Simulation summary

With r²SCAN+rVV10//rev-vdW-DF2, we obtain for the reaction Rh(hfac)(CO)2* → Rh(CF3C(O)CC(CF3)O)(CO)2* + H* on Rh(111) precovered with 10.2 Si per nm² (1.57 nm² cell, hfac: hexafluoroacetylacetonate) (remark: the same calculation in rev-vdW-DF2 missed its lab check on clean surfaces' barriers; the barrier may be too high, as the path starts above the reactants' lowest state; the surface itself rearranges; the slab's lower magnetic state isn't used) an apparent activation energy relative to the gas-phase reactant of -3.08 eV.
Calculations on the reaction Ni(tmeda)Cl2* → Ni(CH3N(CH2)CH2CH2N(CH3)CH3)Cl2* + H* on Ni/Si-terminated NiSi(111) precovered with 7.8 Ni per nm² (1.54 nm² cell, tmeda: tetramethylethylenediamine) with RPBE//rev-vdW-DF2 (remark: may be bound too weakly, as this method favours another spin) yield an apparent activation energy relative to the gas-phase reactant of 0.29 eV.
With optB88-vdW//rev-vdW-DF2, we obtain for the reaction Ir(acac)3* → Ir(acac)2* + acac* on Ir(111) precovered with 3.7 CH3 per nm² (1.61 nm² cell, acac: acetylacetonate) (remark: the same calculation in rev-vdW-DF2 missed its lab check on clean surfaces' barriers; any barrier to entering the layer is left out; DFT didn't follow the whole path) an apparent activation energy relative to the gas-phase reactant of -0.10 eV.
Calculations on loss of one CH₃CH(CH₂)CH₃ ligand from adsorbed Al(CH₃CH(CH₂)CH₃)3 to give adsorbed Al(CH₃CH(CH₂)CH₃)2 and adsorbed CH₃CH(CH₂)CH₃ on Al/Ni-terminated NiAl(110) carrying 1.8 CH₂CHCH₂ per nm² (lateral cell area: 1.64 nm²) with r²SCAN+rVV10//rev-vdW-DF2 (remark: the same calculation in rev-vdW-DF2 missed its lab check on clean surfaces' barriers; the barrier may be too high, as the path starts above the reactants' lowest state; the saddle has no imaginary mode on a rigid slab; the layer rearranges into a higher form than its reference, and a lower one may exist; any barrier to entering the layer is left out) yield an apparent activation energy relative to the gas-phase reactant of -0.98 eV.
Calculations on CH₃OH* → CH₃O* + H* on Cp-precovered Ru(0001) (1.9 Cp/nm²) (lateral cell area: 1.59 nm²) with r²SCAN+rVV10//rev-vdW-DF2 (remark: the same calculation in rev-vdW-DF2 missed its lab check on clean surfaces' barriers; any barrier to entering the layer is left out) yield an apparent activation energy relative to the gas-phase reactant of -0.22 eV.
With RPBE//rev-vdW-DF2, we obtain for the reaction Ru(C6H6)(chd)* → Ru(chd)* + C6H6* on Al-terminated RuAl(100) precovered with 1.2 chd per nm² (1.61 nm² cell, chd: 1,3-cyclohexadiene) (remark: DFT didn't follow the whole path) an apparent activation energy relative to the gas-phase reactant of 2.54 eV.
Calculations on (CH₃)₂NNH₂* → N(CH₃)₂* + NH₂* on the Mo(110) surface with 1.7 PhEt nm⁻² preadsorbed (1.75 nm² cell, PhEt: ethylbenzene) with r²SCAN+rVV10//rev-vdW-DF2 (remark: the same calculation in rev-vdW-DF2 missed its lab check on clean surfaces' barriers; the search may have missed a lower arrangement of the layer; any barrier to entering the layer is left out) yield an apparent activation energy relative to the gas-phase reactant of -0.92 eV.
Calculations on the elementary step WO₂Cl₂* → WO₂Cl* + Cl* on Si-terminated WSi₂(112) (tetragonal phase) at an initial Cl* coverage of 8.0 nm⁻² (lateral cell area: 1.24 nm²) with r²SCAN+rVV10//rev-vdW-DF2 (remark: the same calculation in rev-vdW-DF2 missed its lab check on clean surfaces' barriers; the layer has a lower arrangement that the search missed; the saddle has no imaginary mode on a rigid slab; the surface itself rearranges; the layer rearranges into a higher form than its reference, and a lower one may exist; may include a further rebuilding of the surface) yield an apparent activation energy relative to the gas-phase reactant of -0.97 eV and a ΔΔE_TS (covered − clean, each vs. gas phase) of 1.57 eV.
Calculations on the splitting of surface-bound Nb(CH₃)₃Cl₂ into adsorbed Nb(CH₃)₃Cl and one chlorine adatom on the silicon-terminated (10-12) face of NbSi₂ precovered with 9.8 hydrogen atoms per square nanometer (lateral cell area: 1.53 nm²) with RPBE//rev-vdW-DF2 (remark: the saddle has no imaginary mode on a rigid slab; the surface itself rearranges; the layer rearranges into a higher form than its reference, and a lower one may exist) yield an apparent activation energy relative to the gas-phase reactant of 1.61 eV and a ΔΔE_TS (covered − clean, each vs. gas phase) of 1.01 eV.
With rev-vdW-DF2, we obtain for the elementary step SiH₃Cl* → SiH₂Cl* + H* on the Si termination of tetragonal MoSi₂(112) at 16.9 nm⁻² F precoverage (lateral cell area: 1.24 nm²) (remark: this method missed its lab check on clean surfaces' barriers; the layer has a lower arrangement that the search missed; the surface itself rearranges; the layer rearranges into a higher form than its reference, and a lower one may exist; may include a further rebuilding of the surface) an apparent activation energy relative to the gas-phase reactant of 1.52 eV.
Calculations on the reaction Si3H8* → SiH3SiH2SiH2* + H* on Ni-terminated δ-Ni2Si(100) (axes b < a < c) precovered with 5.7 Cl per nm² (1.05 nm² cell) with r²SCAN+rVV10//rev-vdW-DF2 (remark: the same calculation in rev-vdW-DF2 missed its lab check on clean surfaces' barriers) yield an apparent activation energy relative to the gas-phase reactant of -1.84 eV and a ΔΔE_TS (covered − clean, each vs. gas phase) of 2.09 eV.
With RPBE//rev-vdW-DF2, we obtain for the elementary step SiH₃N(CH₃)₂* → N(CH₃)₂* + SiH₃* on the Si-terminated C54-TiSi₂(111) slab bearing 5.9 I per nm² (lateral cell area: 1.36 nm²) (remark: the layer has a lower arrangement that the search missed; the surface itself rearranges; any barrier to entering the layer is left out) an apparent activation energy relative to the gas-phase reactant of 1.94 eV.
Calculations on the reaction SiH2Cl2* → SiHCl2* + H* on Si-terminated NiSi2(111) precovered with 5.2 CH2CHCH2 per nm² (1.15 nm² cell) with r²SCAN+rVV10//rev-vdW-DF2 (remark: the same calculation in rev-vdW-DF2 missed its lab check on clean surfaces' barriers; the layer has a lower arrangement that the search missed; the barrier may be too high, as the path starts above the reactants' lowest state; the surface itself rearranges; the layer rearranges into a higher form than its reference, and a lower one may exist; the search may have missed a lower arrangement of the layer) yield an apparent activation energy relative to the gas-phase reactant of 1.33 eV and a ΔΔE_TS (covered − clean, each vs. gas phase) of 1.14 eV.
With r²SCAN+rVV10//rev-vdW-DF2, we obtain for the reaction Al(C2H5)3* → Al(C2H5)2* + C2H5* on Al/Ir-terminated IrAl(110) precovered with 6.8 Cl per nm² (1.02 nm² cell) (remark: the same calculation in rev-vdW-DF2 missed its lab check on clean surfaces' barriers; any barrier to entering the layer is left out; the saddle is mainly another motion than the bond's breaking) an apparent activation energy relative to the gas-phase reactant of -1.04 eV.